[r²SCAN+rVV10//rev-vdW-DF2] the reaction HCO* → CH* + O* on Mo/N-terminated β-Mo2N(001) (remark: not checked against measurements): reaction energy (each species adsorbed separately) = -0.98 eV
[rev-vdW-DF2//r²SCAN+rVV10] amorphous TiO2 with 4.1 OH/nm², reaction O-H* + MoO2(acac)2 → O-MoO2(acac)* + Hacac (MoO2(acac)2 = bis(acetylacetonato)dioxomolybdenum), 1.46 nm² cell (remark: not checked against measurements; one patch of a glass that a learned potential made): reaction energy (from the separated reactants to the adsorbed products) = -1.39 eV, reaction energy (from the separated reactants to the separated products) = -0.61 eV, reaction energy (from the separated reactants to the separated products, with the surface annealed) = -1.16 eV, desorption energy of the gaseous product = 0.78 eV
[RPBE//rev-vdW-DF2] loss of a C atom from CH3C* to the Al/Ni-terminated NiAl(110) surface, leaving CH3* + C* (remark: not checked against measurements): reaction energy (each species adsorbed separately) = 0.91 eV
[RPBE//rev-vdW-DF2] the reaction CH3C(O)O* → CH2C(O)O* + H* on Ru(10-15) (remark: not checked against measurements): reaction energy (each species adsorbed separately) = 0.61 eV